Computed values

Q: What does HSE06 give for wurtzite ZnO:Ti with 4.17% cation-site substitution and 4.17% of cation sites vacant for charge compensation (stress-free, Zn$_{44}$Ti$_2$O$_{48}$ SQS supercell, one configuration) (remark: the same calculation in r2SCAN+rVV10 missed its lab check)?
A: The electronic dielectric constant in the basal plane is 3.65 and the extraordinary component of the high-frequency dielectric tensor, E ∥ c is 3.70.